Simulation summary

| Formula | Symmetry | System | Theory | Result |
|---|---|---|---|---|
| PbSnF₄ (lead tin fluoride) | P4/mmm, No. 123 | - | r2SCAN | electronic permittivity by r2SCAN 3.42 |
| Be₃TeSe₂ | P6₁, No. 169 | - | HSE06 | calculated band gap 3.60 eV |
| Pb₃Cd₂S₃F₄ | C2, No. 5 | (102)-oriented surface | r2SCAN | ionization potential 5.66 eV |
| TaW4C5 | Amm2 | - | r2SCAN | bulk modulus 382 GPa |